Calculated properties

According to HSE06 hybrid DFT, CoSiSe in P21/c has a calculated E_g^dir of 1.50 eV.